DFT (r2SCAN) predicts that SrCaIrGaO6 in Cm (-1% uniaxial strain along [001]) has a largest atomic spin magnetic moment of 1.102 Bohr magnetons, an energy difference ΔE with respect to the unstrained lattice of 0.854 meV per atom and a uniaxial stress (+ tensile, − compressive) of -2.143 GPa. DFT (r2SCAN) predicts that CoPt2Pd in P4/mmm (up-up-down-down spin configuration) has a largest atomic spin magnetic moment of 2.165 Bohr magnetons. DFT-PBEsol gives HfVO4 in C2/m a largest atomic spin magnetic moment of 0.964 Bohr magnetons. DFT (r2SCAN) gives Ru2FeAl in Fm-3m (tetrahedral magnetic structure) a largest atomic spin magnetic moment of 3.053 Bohr magnetons.